ωB97X-D3(BJ) gives the bimolecular gas-phase exchange HfHI3 + SiH4 → HfH2I2 + SiH3I a Hf-H distance (new bond in the first product) of 1.83 Å, a Hf-H Mayer bond order (new bond in the first product) of 0.98, a Hirshfeld charge on the Hf in the first product of 0.55 e, a Si-I distance (new bond in the second product) of 2.42 Å, a Si-I Mayer bond order (new bond in the second product) of 1.14 and a Hirshfeld charge on the Si in the second product of 0.28 e.
ωB97X-D3(BJ) predicts that the gas-phase reaction HfH2F2 + H2 → HfH3F + HF has a Hf-H distance (new bond in the first product) of 1.85 Å, a Hf-H Mayer bond order (new bond in the first product) of 0.96, a Hirshfeld charge on the Hf in the first product of 0.81 e, a H-F distance (new bond in the second product) of 0.93 Å and a H-F Mayer bond order (new bond in the second product) of 0.97.